Calculated properties

crystal	symmetry	case	functional	remark	result
Ge₂N₂O	Cmc2₁	-	DFT-PBEsol	-	hole mass (harmonic mean over directions) 1.552 m_e
BaCaO₆Ti₂	Fm-3m	constrained to the BaSrTi₂O₆ lattice	DFT-PBE	doubtful	hole mass (harmonic mean over directions) 1.132 m_e
AlGa₂N₃	P3m1	-	DFT-PBEsol	-	hole mass (harmonic mean over directions) 0.459 m_e; shear modulus (Hill average) 110.2 GPa; Young's modulus (Hill average) 277.6 GPa; elastic constant C11 375.8 GPa; elastic constant C12 118.5 GPa
As₃Cd₂I	C2/c	+3% (001) biaxial strain	DFT-PBEsol	-	hole mass (harmonic mean over directions) 0.425 m_e; energy relative to the unstrained cell 12.78 meV/atom; mean in-plane stress, positive in tension 2.467 GPa
akimotoite (magnesium metasilicate)	-	-3% (0001) biaxial strain	mBJ	doubtful	hole mass (harmonic mean over directions) 3.528 m_e
C₃PbSi₂	Imm2	+0.8% [010] uniaxial strain	DFT-PBE	doubtful	hole mass (harmonic mean over directions) 0.858 m_e
ordered Sn₀.₅Si₀.₅O₂	I4₁md	-	r2SCAN+rVV10	-	hole mass (harmonic mean over directions) 1.403 m_e
KScHf2O6	Pmm2	-	DFT-PBEsol	doubtful	hole mass (harmonic mean over directions) 2.082 m_e